reaction of TiCl₄ with SiHCl₃ to form Ti(SiCl₃)Cl₃ and HCl in the gas phase | ωB97M-V//ωB97X-D3(BJ) (remark: not checked against measurements) | enthalpy of activation at 298 K (singlet pathway, from separated reactants): 204.5 kJ mol⁻¹
gas-phase reaction GeH3(OEt) → GeH4 + MeCHO | r2SCAN-D4//PBE0-D3(BJ) (remark: not checked against measurements) | one-step enthalpy of the transition state relative to the reactants at 298 K: 250.7 kJ mol⁻¹
gas-phase reaction WHBr4 → WBr3 + HBr | r2SCAN-D4//PBE0-D3(BJ) (remark: not checked against measurements; the products need a change of spin) | one-step enthalpy of the transition state relative to the reactants at 298 K: 201.1 kJ mol⁻¹
gas-phase reaction W(OiPr)6 → W(OH)(OiPr)5 + propene | ωB97M-V//PBE0-D3(BJ) (remark: not checked against measurements) | one-step enthalpy of the transition state relative to the reactants at 298 K: 229.1 kJ mol⁻¹ | Gibbs free energy of activation at 298 K and 1 bar (one step): 224 kJ mol⁻¹ | Gibbs free energy of activation at 500 K and 1 bar (one step): 220 kJ mol⁻¹ | Gibbs free energy of activation at 700 K and 1 bar (one step): 216 kJ mol⁻¹
the gas-phase silylation CoCl2 + SiH4 → Co(SiH3)Cl + HCl | PBE0-D3(BJ)//ωB97X-D3(BJ) (remark: not checked against measurements; the saddle lies below the separated products) | ΔH‡(298 K) from separated reactants on the quartet surface: 105.7 kJ mol⁻¹
gas-phase reaction Hf(CH3O)(MeCp)2(CH3) + cyclo[NHSiH2NHSiH2] → Hf(cyclo[NSiH2NHSiH2])(MeCp)2(CH3) + CH3OH, second reactant: a molecular model of a silazane ring of two Si; surface modeled: silicon nitride | PBE0-D3(BJ)//ωB97X-D3(BJ) (remark: not checked against measurements; a structure keeps a stray imaginary mode; part of the path wasn't followed, so the barrier may be higher) | enthalpy of activation at 298 K (singlet pathway, from separated reactants): 37.5 kJ mol⁻¹
the gas-phase reaction SiH2Me2 → SiMe2 + H2 | ωB97M-V//PBE0-D3(BJ) (remark: this method missed its lab check) | one-step enthalpy of the transition state relative to the reactants at 298 K: 273.6 kJ mol⁻¹ | Gibbs free energy of activation at 298 K and 1 bar (one step): 272 kJ mol⁻¹ | Gibbs free energy of activation at 500 K and 1 bar (one step): 271 kJ mol⁻¹ | Gibbs free energy of activation at 700 K and 1 bar (one step): 270 kJ mol⁻¹
gas-phase reaction MoOCl4 + H2O → MoOCl3(OH) + HCl | ωB97M-V//PBE0-D3(BJ) (remark: not checked against measurements; the barrier from the reactants' complex may be much higher) | one-step barrier height in enthalpy at 298 K with respect to the free reactants: 24.9 kJ mol⁻¹ | apparent Gibbs free energy barrier of the single step at 298 K and 1 bar, relative to infinitely separated reactants: 68 kJ mol⁻¹ | apparent Gibbs free energy barrier of the single step at 500 K and 1 bar, relative to infinitely separated reactants: 98 kJ mol⁻¹ | apparent Gibbs free energy barrier of the single step at 700 K and 1 bar, relative to infinitely separated reactants: 127 kJ mol⁻¹
abstraction reaction RuCl₄ + H → RuCl₃ + HCl in the gas phase | PW6B95-D3(BJ)//ωB97X-D3(BJ) (remark: the same calculation in ωB97M-V missed its lab check on activation energies; a ground state's spin is unsure; a far lower saddle may exist) | ΔH‡(298 K) relative to separated reactants on the doublet surface: -123.3 kJ mol⁻¹
gas-phase reaction Al(OEt)3 + NH3 → Al(NH2)(OEt)2 + EtOH | r2SCAN-D4//PBE0-D3(BJ) (remark: not checked against measurements; the saddle lies below the separated products; the reactants first form a complex; the barrier from the reactants' complex may be much higher) | one-step barrier height in enthalpy at 298 K with respect to the free reactants: -46.7 kJ mol⁻¹
gas-phase reaction Y(iPr-fmd)3 + H2O → Y(OH)(iPr-fmd)2 + HiPr-fmd, iPr-fmd: N,N'-diisopropylformamidinato | ωB97M(2)//ωB97M-V (remark: not checked against measurements; the saddle lies below the separated products; the reactants first form a complex; the barrier from the reactants' complex may be much higher) | one-step barrier height in enthalpy at 298 K with respect to the free reactants: -38.0 kJ mol⁻¹
gas-phase reaction HF + cyclo[OSiH2OSiH2] → HOSiH2OSiH2F, second reactant: a molecular model of a siloxane ring of two Si; surface modeled: silica | PW6B95-D3(BJ)//ωB97X-D3(BJ) (remark: not checked against measurements) | enthalpy of activation at 298 K (singlet pathway, from separated reactants): 23.9 kJ mol⁻¹